We ran PBE+D3(BJ) on a nanosheet of ordered InSe0.75S0.25 (space group C2/m) (1 ML) (remark: doubtful) and found that its electron affinity is 4.44 eV.
We ran PBE on a t-Te(10-11) slab (18.9 Å slab) (remark: doubtful: the cells may differ in a second way, such as a distortion that only some of them made, so their differences needn't come from the stated change) and found that its surface energy is 0.25 J/m2.